Computed values

At the DFT (PBEsol) level, rhombohedral AlGa₂B₆ (R3̄m, #166) shows a bulk modulus of 173 GPa. According to MACE-MPA-0 (machine-learned potential), hexagonal NbRuCu (P6₃/mmc, #194) has a bulk modulus of 233 GPa. According to rVV10, HfZrS2Se2 (Cm) (+3% uniaxial strain along [010], other dimensions held) has a lowest optical phonon at the zone centre (negative if imaginary) of 55.73 cm⁻¹. At the DFT-LDA level, orthorhombic K₂Na₂MgZn₃P₄ (Fmm2, #42) shows a volume of 20.2 Å³/atom.